| Formula | Space group | Case | experiment | Method | Result |
|---|---|---|---|---|---|
| ZnMn2CrO6 | R3 | (0001) plane strained biaxially by -0.75% | - | PBEsol | net magnetic moment 0.40 μB/atom |
| TiNiGe half-Heusler | - | +0.8% uniaxial deformation along [111] | - | PBEsol | volume 14.6 Å³/atom |
| In4GaSb5 | R-3m | - | Ga0.2In0.8Sb (alloy, F-43m): band gap 0.23 eV (polycrystal, 300 K, electrical and optical) | HSE06 | calculated band gap 0.00 eV |
| TiCo4Cu | F-43m | - | - | EAM (force field) | volume 12.6 Å³/atom |